First-principles data

crystal & symmetry & system & method & remark & result & experiment \\
\hline
trigonal ordered Sn0.5Si0.125Ge0.375 & P3m1 & Mn(Si), +3% biaxial strain in the (0001) plane (indexed on the ordered cell), 1 in 4 & PBEsol & - & electronic density of states near the Fermi level (within about 0.4 eV) 0.242 states/eV per atom; electron spin polarization in an energy window around EF 6.21 %; net magnetic moment of the simulation cell (spin only) 3.698 μB; highest spin moment of any atom 3.436 μB & - \\
orthorhombic TiVSi4(010) surface & Amm2 & d_slab = 3.5 Å & AM05 & doubtful: it includes the strain energy of another functional's geometry & specific surface energy 2.4 J m⁻² & - \\
CeO2 & I41/amd & (100) surface, 8.5 Å film & HSE06 & - & E_vac − E_CBM 2.6 eV & CeO2 (Fm-3m): electron affinity 4 eV (from conduction band minimum versus vacuum) \\
monoclinic TiGeSi(001) surface & C2/c & d_slab = 6.5 Å & PBEsol & doubtful: it includes the strain energy of another functional's geometry & specific surface energy 2.0 J m⁻² & - \\
trigonal LuF3 (lutetium fluoride) & P-3m1 & (10-10) face, d_slab = 13.4 Å & HSE06@PBE & - & calculated min. direct gap 9.706 eV & - \\
monoclinic ordered GaP0.25As0.25Sb0.5(010) surface & Cm & d_slab = 4.1 Å & HSE06@PBE & - & calculated min. direct gap 2.121 eV & - \\
orthorhombic Sn9Pb3O16 & C222 & - & r²SCAN & - & average volume per atom 18 Å3/atom & - \\
AuCoNi2Sn4 & P2/m & - & PBE & - & electronic density of states near the Fermi level (within about 0.4 eV) 0.518 states/eV per atom & - \\
rhombohedral TiTaC2(11-20) surface & R-3m & d_slab = 6.2 Å & PBEsol & - & mean distance to the closest neighbouring atom 2.082 Å; separation of the film's two opposite outermost atomic planes 4.623 Å; smallest interatomic separation 2.045 Å & - \\
orthorhombic CrOCl (chromium(III) oxychloride) & Pmmn & two-dimensional structure, layer number N = 1 & rev-vdW-DF2 & - & E_vac − E_CBM 5.2 eV & - \\
monoclinic ordered Cd0.25Hg0.75S0.125Se0.125Te0.75 & Pm & - & PBE & - & average volume per atom 35 Å3/atom & - \\
rhombohedral InScGaAlO6 & R3 & - & LDA & - & C44 93.81 GPa; highest zone-center phonon frequency of the computed cell 688.2 1/cm; ΔE_mix vs. R3 InGa2AlO6 and R3 InSc2AlO6 2.380 meV atom⁻¹; polycrystalline Poisson's ratio ν (Hill average) 0.306; polycrystalline P-wave velocity 7.731 km s⁻¹; transverse acoustic velocity vT in polycrystalline form 4.085 km s⁻¹ & - \\
trigonal ordered Cd0.5Hg0.5Se0.5Te0.5(11-20) surface & P3m1 & d_slab = 6.8 Å & r²SCAN & - & mean distance to the closest neighbouring atom 2.657 Å; separation of the film's two opposite outermost atomic planes 5.002 Å; smallest interatomic separation 2.587 Å & - \\
tetragonal Ca2SeO & P4/mmm & - & MACE-MPA-0 (machine-learned potential) & doubtful: the cell and its end members may not have kept one structure & ΔE_mix vs. Fm-3m CaSe and Fm-3m CaO 394.7 meV atom⁻¹ & - \\
monoclinic ordered GeSe1.5S0.5 & Cm & - & r²SCAN+D3(BJ) & doubtful: it includes the strain energy of another functional's geometry & heat of formation -0.3 eV per atom & - \\
monoclinic Co2CuAl(001) surface & C2/c & d_slab = 4.1 Å & EAM (force field) & - & specific surface energy 1.6 J m⁻² & - \\
triclinic InGaAl5As7 & P1 & neutral V(As) (site 3 of 7), 28-atom supercell, referenced to the pure elements & PBEsol & doubtful: it includes the strain energy of another functional's geometry & formation energy 2.8 eV & - \\
tetragonal barium tetrafluorostannate & - & two-dimensional structure, layer number N = 1 & HSE06@PBE & - & calculated min. direct gap 5.567 eV & - \\
Fe6PtNi & Fm-3m & neutral Pt vacancy, 32-atom cell, from the pure elements & r²SCAN & doubtful: it includes the strain energy of another functional's geometry & formation energy 2.7 eV & - \\
monoclinic InGa2Al3As6 & Cm & - & GFN1-xTB (tight binding) & - & average volume per atom 23 Å3/atom & - \\
zinc-blende ZnS & F-43m & - & PBE & - & unit cell dimension a 5.436 Å; crystallographic density Dx 4.028 g/cm3; mean distance to the closest neighbouring atom 2.354 Å; average bond length from S to its 4 closest atoms 2.354 Å & a = 5.409 Å (cubic), density 4080 kg/m³ (polycrystal, standard CVD) \\
beta-tin nitride & - & - & PBE & doubtful: the gap is so narrow that the bands may be inverted & effective mass of electrons 0.10 mₑ & - \\
tetragonal thallium indium ditelluride & I4/mcm & - & BLYP & - & heat of formation -0.4 eV per atom & - \\
GaSe (gallium selenide) & - & Si(Ga) in a sheet, sublattice concentration 1/18 & PBEsol+D3 & doubtful & net magnetic moment of the simulation cell (spin only) 0.396 μB; highest spin moment of any atom 0.018 μB & - \\